Calculations on polar orthorhombic (Pca21) ZrO2 with Gd on 12.5% of the cation sites, Ge on 6.25% of the cation sites and compensating vacancies on 3.12% of the O sites (stress-free, one quasi-random Zr26Gd4Ge2O62 cell, single domain, axis 1 the long one and 3 along the polarization as counted from fluorite) with HSE06 hybrid DFT (remark: not checked against measurements; the polar phase is strongly distorted) yield an elastic constant C11 of 272 GPa, an elastic constant C22 of 361 GPa, an elastic constant C33 of 348 GPa, an elastic constant C23 of 113 GPa, an elastic constant C13 of 85 GPa and an elastic constant C12 of 105 GPa. With DFT (PBEsol), we obtain for wurtzite GaN co-doped with Li (8.33% of cation sites) and P (8.33% of cation sites) (stress-free, Ga40Li4P4N48 SQS supercell, one configuration, monodomain) (remark: not checked against measurements) an elastic constant C11 of 297 GPa, an elastic constant C12 of 111 GPa, an elastic constant C13 of 85 GPa, an elastic constant C33 of 302 GPa and an elastic constant C44 of 79 GPa. With DFT (PBEsol), we obtain for wurtzite GaN with 16.7% Nd on the cation sublattice (stress-free, Ga40Nd8N48 SQS supercell, one configuration, monodomain) (remark: not checked against measurements) an elastic constant C11 of 259 GPa, an elastic constant C12 of 121 GPa, an elastic constant C13 of 104 GPa, an elastic constant C33 of 272 GPa and an elastic constant C44 of 66 GPa. Calculations on wurtzite GaN with Dy on 4.17% of the cation sites (stress-free, one quasi-random Ga46Dy2N48 cell, single domain) with r2SCAN+rVV10 (remark: not checked against measurements) yield an elastic constant C11 of 342 GPa, an elastic constant C12 of 135 GPa, an elastic constant C13 of 105 GPa, an elastic constant C33 of 369 GPa and an elastic constant C44 of 90 GPa. With r2SCAN+rVV10, we obtain for vacancy-compensated Sr-doped Pca2₁ Hf0.5Zr0.5O2, Sr on 6.25% of cation sites and vacancies on 3.12% of O sites ((111) film, 0% biaxial strain, Hf15Zr15Sr2O62 SQS cell, single domain, axis 1 = long axis, axis 3 ∥ P (fluorite reference)) (remark: not checked against measurements) an elastic constant C11 of 357 GPa, an elastic constant C22 of 348 GPa, an elastic constant C33 of 353 GPa, an elastic constant C23 of 115 GPa, an elastic constant C13 of 113 GPa and an elastic constant C12 of 139 GPa. Calculations on polar orthorhombic (Pca21) Hf0.5Zr0.5O2 with Sr on 3.12% of the cation sites and compensating vacancies on 1.56% of the O sites ((111) film at -2% biaxial strain, one quasi-random Zr16Hf15SrO63 cell, single domain, axis 1 the long one and 3 along the polarization as counted from fluorite) with DFT (PBEsol) (remark: not checked against measurements) yield an elastic constant C11 of 399 GPa, an elastic constant C22 of 373 GPa, an elastic constant C33 of 359 GPa, an elastic constant C23 of 126 GPa, an elastic constant C13 of 132 GPa and an elastic constant C12 of 165 GPa. With DFT (PBEsol), we obtain for vacancy-compensated Cr-doped Pca2₁ HfO2, Cr on 6.25% of cation sites and vacancies on 1.56% of O sites (at zero stress, single quasirandom Hf30Cr2O63 supercell without domain walls, tensor axes: 1 long axis, 3 along P (P = 0 in fluorite)) (remark: not checked against measurements) an elastic constant C11 of 357 GPa, an elastic constant C22 of 382 GPa, an elastic constant C33 of 366 GPa, an elastic constant C23 of 127 GPa, an elastic constant C13 of 110 GPa and an elastic constant C12 of 144 GPa. With DFT (PBEsol), we obtain for vacancy-compensated Cd-doped Pca2₁ Hf0.5Zr0.5O2, Cd on 3.12% of cation sites and vacancies on 1.56% of O sites (at zero stress, single quasirandom Zr16Hf15CdO63 supercell without domain walls, tensor axes: 1 long axis, 3 along P (P = 0 in fluorite)) (remark: not checked against measurements) an elastic constant C11 of 363 GPa, an elastic constant C22 of 369 GPa, an elastic constant C33 of 368 GPa, an elastic constant C23 of 127 GPa, an elastic constant C13 of 118 GPa and an elastic constant C12 of 146 GPa. With DFT-LDA, we obtain for wz-Al0.75Sc0.25N with O impurities on 6.25% of anion lattice sites, compensated by vacancies on 2.08% of cation lattice sites ((0001) thin film under -2% biaxial strain, one quasirandom Al35Sc12N45O3 supercell, monodomain state) (remark: not checked against measurements) an elastic constant C11 of 330 GPa, an elastic constant C12 of 167 GPa, an elastic constant C13 of 131 GPa, an elastic constant C33 of 286 GPa and an elastic constant C44 of 84 GPa. Calculations on wurtzite-phase Zn0.67Mg0.33O with an uncompensated oxygen vacancy concentration of 2.08% of O sites (stress-free, Zn32Mg16O47 SQS supercell, one configuration, monodomain) with r2SCAN meta-GGA (remark: not checked against measurements) yield an elastic constant C11 of 200 GPa, an elastic constant C12 of 112 GPa, an elastic constant C13 of 100 GPa, an elastic constant C33 of 191 GPa and an elastic constant C44 of 44 GPa. With r2SCAN+rVV10, we obtain for wurtzite Al0.67Sc0.33N with 16.7% Y on the cation sublattice (stress-free, Al24Sc16Y8N48 SQS supercell, one configuration, monodomain) (remark: not checked against measurements) an elastic constant C11 of 255 GPa, an elastic constant C12 of 150 GPa, an elastic constant C13 of 130 GPa, an elastic constant C33 of 168 GPa and an elastic constant C44 of 96 GPa. With DFT (PBEsol), we obtain for polar orthorhombic (Pca21) ZrO2 with Y on 6.25% of the cation sites and Nb on 6.25% of the cation sites (stress-free, one quasi-random Zr28Y2Nb2O64 cell, single domain, axis 1 the long one and 3 along the polarization as counted from fluorite) (remark: not checked against measurements) an elastic constant C11 of 349 GPa, an elastic constant C22 of 367 GPa, an elastic constant C33 of 354 GPa, an elastic constant C23 of 123 GPa, an elastic constant C13 of 108 GPa and an elastic constant C12 of 139 GPa. With DFT (PBEsol), we obtain for wurtzite Al0.67Sc0.33N with 8.33% Ga on the cation sublattice ((0001) thin film under -1% biaxial strain, one quasirandom Al28Sc16Ga4N48 supercell, monodomain state) (remark: not checked against measurements) an elastic constant C11 of 300 GPa, an elastic constant C12 of 153 GPa, an elastic constant C13 of 133 GPa, an elastic constant C33 of 217 GPa and an elastic constant C44 of 86 GPa. With r2SCAN meta-GGA, we obtain for La,Ga-codoped polar orthorhombic (Pca2_1) Hf0.5Zr0.5O2 with La on 3.12% and Ga on 3.12% of the cation sites and compensating vacancies on 1.56% of the O sites (at zero stress, single quasirandom Hf15Zr15LaGaO63 supercell without domain walls, tensor axes: 1 long axis, 3 along P (P = 0 in fluorite)) (remark: not checked against measurements) an elastic constant C11 of 348 GPa, an elastic constant C22 of 357 GPa, an elastic constant C33 of 358 GPa, an elastic constant C23 of 114 GPa, an elastic constant C13 of 99 GPa and an elastic constant C12 of 130 GPa. Calculations on polar orthorhombic (Pca21) Hf0.5Zr0.5O2 with Ge on 3.12% of the cation sites and Ti on 3.12% of the cation sites (at zero stress, single quasirandom Hf15Zr15GeTiO64 supercell without domain walls, tensor axes: 1 long axis, 3 along P (P = 0 in fluorite)) with DFT (PBEsol) (remark: not checked against measurements) yield an elastic constant C11 of 317 GPa, an elastic constant C22 of 370 GPa, an elastic constant C33 of 370 GPa, an elastic constant C23 of 121 GPa, an elastic constant C13 of 93 GPa and an elastic constant C12 of 120 GPa. Calculations on wurtzite AlN with charge-compensating vacancies on 2.08% of cation sites and 2.08% of N sites (no external stress, supercell composition Al47N47, one polar domain) with DFT-LDA yield an elastic constant C11 of 360 GPa, an elastic constant C12 of 137 GPa, an elastic constant C13 of 106 GPa, an elastic constant C33 of 327 GPa and an elastic constant C44 of 106 GPa. Calculations on wurtzite Al0.67Sc0.33N with 16.7% B on the cation sublattice ((0001) thin film under -1% biaxial strain, one quasirandom Al24Sc16B8N48 supercell, monodomain state) with DFT-LDA (remark: not checked against measurements) yield an elastic constant C11 of 286 GPa, an elastic constant C12 of 159 GPa, an elastic constant C13 of 133 GPa, an elastic constant C33 of 210 GPa and an elastic constant C44 of 89 GPa. Calculations on wurtzite Ga0.75Sc0.25N with 16.7% Al on the cation sublattice (stress-free, Ga28Sc12Al8N48 SQS supercell, one configuration, monodomain) with DFT (PBEsol) (remark: not checked against measurements) yield an elastic constant C11 of 292 GPa, an elastic constant C12 of 138 GPa, an elastic constant C13 of 118 GPa, an elastic constant C33 of 250 GPa and an elastic constant C44 of 79 GPa. With HSE06 hybrid DFT, we obtain for germanium-doped Hf0.25Zr0.75O2 in the polar Pca2_1 phase, Ge on 6.25% of cation sites (at zero stress, single quasirandom Zr23Hf7Ge2O64 supercell without domain walls, tensor axes: 1 long axis, 3 along P (P = 0 in fluorite)) (remark: not checked against measurements) an elastic constant C11 of 263 GPa, an elastic constant C22 of 385 GPa, an elastic constant C33 of 388 GPa, an elastic constant C23 of 132 GPa, an elastic constant C13 of 72 GPa and an elastic constant C12 of 105 GPa. Calculations on vacancy-compensated La-doped Pca2₁ ZrO2, La on 12.5% of cation sites and vacancies on 3.12% of O sites (at zero stress, single quasirandom Zr28La4O62 supercell without domain walls, tensor axes: 1 long axis, 3 along P (P = 0 in fluorite)) with r2SCAN meta-GGA (remark: not checked against measurements; the polar phase is strongly distorted) yield an elastic constant C11 of 278 GPa, an elastic constant C22 of 365 GPa, an elastic constant C33 of 353 GPa, an elastic constant C23 of 129 GPa, an elastic constant C13 of 90 GPa and an elastic constant C12 of 112 GPa. Calculations on (Mg, Hf)-codoped wurtzite AlN (12.5% and 12.5% of cation sites, respectively) with consecutive basal planes filled in turn by the dopants (no external stress, supercell composition Al36Mg6Hf6N48, one polar domain) with HSE06 hybrid DFT (remark: not checked against measurements) yield an elastic constant C11 of 337 GPa, an elastic constant C12 of 122 GPa, an elastic constant C13 of 113 GPa, an elastic constant C33 of 317 GPa and an elastic constant C44 of 81 GPa. Calculations on Sn-doped wurtzite Zn0.67Mg0.33O with Sn on 2.08% of cation sites and charge-compensating vacancies on 2.08% of cation sites (stress-free, Zn30Mg16SnO48 SQS supercell, one configuration, monodomain) with r2SCAN+rVV10 (remark: not checked against measurements; linear only in small strains) yield an elastic constant C11 of 198 GPa, an elastic constant C12 of 121 GPa, an elastic constant C13 of 102 GPa, an elastic constant C33 of 110 GPa and an elastic constant C44 of 43 GPa. With HSE06 hybrid DFT, we obtain for wurtzite Al0.67Sc0.33N co-doped with Zn (8.33% of cation sites) and Si (8.33% of cation sites) (stress-free, Al24Sc16Si4Zn4N48 SQS supercell, one configuration, monodomain) (remark: not checked against measurements) an elastic constant C11 of 303 GPa, an elastic constant C12 of 144 GPa, an elastic constant C13 of 130 GPa, an elastic constant C33 of 207 GPa and an elastic constant C44 of 96 GPa. Calculations on wurtzite GaN with 33.3% Lu on the cation sublattice ((0001) thin film under -2% biaxial strain, one quasirandom Ga32Lu16N48 supercell, monodomain state) with r2SCAN+rVV10 (remark: not checked against measurements) yield an elastic constant C11 of 274 GPa, an elastic constant C12 of 147 GPa, an elastic constant C13 of 128 GPa, an elastic constant C33 of 264 GPa and an elastic constant C44 of 58 GPa. With DFT (PBEsol), we obtain for HfO2 in the polar orthorhombic Pca2_1 structure with W replacing 12.5% of the cations and 6.25% of the cation sites left empty for charge compensation (at zero stress, single quasirandom Hf26W4O64 supercell without domain walls, tensor axes: 1 long axis, 3 along P (P = 0 in fluorite)) (remark: not checked against measurements) an elastic constant C11 of 230 GPa, an elastic constant C22 of 310 GPa, an elastic constant C33 of 317 GPa, an elastic constant C23 of 100 GPa, an elastic constant C13 of 63 GPa and an elastic constant C12 of 96 GPa. With DFT (PBEsol), we obtain for wurtzite GaN co-doped with Li (4.17% of cation sites) and Si (8.33% of cation sites) (stress-free, Ga42Si4Li2N48 SQS supercell, one configuration, monodomain) (remark: not checked against measurements) an elastic constant C11 of 334 GPa, an elastic constant C12 of 122 GPa, an elastic constant C13 of 91 GPa, an elastic constant C33 of 373 GPa and an elastic constant C44 of 91 GPa. Calculations on wurtzite GaN alloyed with Be at 8.33% of the metal sites and O at 8.33% of the non-metal sites (stress-free, Ga44Be4N44O4 SQS supercell, one configuration, monodomain) with HSE06 hybrid DFT (remark: not checked against measurements) yield an elastic constant C11 of 307 GPa, an elastic constant C12 of 98 GPa, an elastic constant C13 of 78 GPa, an elastic constant C33 of 387 GPa and an elastic constant C44 of 95 GPa. With r2SCAN meta-GGA, we obtain for wurtzite GaN co-doped with Ca (8.33% of cation sites) and Ti (8.33% of cation sites) ((0001) thin film under +2% biaxial strain, one quasirandom Ga40Ca4Ti4N48 supercell, monodomain state) (remark: not checked against measurements) an elastic constant C11 of 275 GPa, an elastic constant C12 of 106 GPa, an elastic constant C13 of 95 GPa, an elastic constant C33 of 272 GPa and an elastic constant C44 of 86 GPa. Calculations on wurtzite AlN co-doped with Ca (25% of cation sites) and Hf (25% of cation sites) (stress-free, Al24Ca12Hf12N48 SQS supercell, one configuration, monodomain) with HSE06 hybrid DFT (remark: not checked against measurements) yield an elastic constant C11 of 230 GPa, an elastic constant C12 of 129 GPa, an elastic constant C13 of 107 GPa, an elastic constant C33 of 147 GPa and an elastic constant C44 of 79 GPa. Calculations on wurtzite Al0.75Sc0.25N alloyed with Zn at 8.33% of the metal sites and O at 8.33% of the non-metal sites (stress-free, Al32Sc12Zn4N44O4 SQS supercell, one configuration, monodomain) with DFT (PBEsol) (remark: not checked against measurements) yield an elastic constant C11 of 295 GPa, an elastic constant C12 of 142 GPa, an elastic constant C13 of 124 GPa, an elastic constant C33 of 211 GPa and an elastic constant C44 of 90 GPa. With DFT-LDA, we obtain for cerium-doped ZrO2 in the polar Pca2_1 phase, Ce on 6.25% of cation sites ((001) film, -1% biaxial strain, Zr30Ce2O64 SQS cell, single domain, axis 1 = long axis, axis 3 ∥ P (fluorite reference)) (remark: not checked against measurements) an elastic constant C11 of 418 GPa, an elastic constant C22 of 394 GPa, an elastic constant C33 of 389 GPa, an elastic constant C23 of 145 GPa, an elastic constant C13 of 144 GPa and an elastic constant C12 of 188 GPa. Calculations on vacancy-compensated Sb-doped Pca2₁ Hf0.5Zr0.5O2, Sb on 6.25% of cation sites and vacancies on 1.56% of O sites (at zero stress, single quasirandom Hf15Zr15Sb2O63 supercell without domain walls, tensor axes: 1 long axis, 3 along P (P = 0 in fluorite)) with r2SCAN meta-GGA (remark: not checked against measurements) yield an elastic constant C11 of 340 GPa, an elastic constant C22 of 362 GPa, an elastic constant C33 of 362 GPa, an elastic constant C23 of 118 GPa, an elastic constant C13 of 102 GPa and an elastic constant C12 of 133 GPa.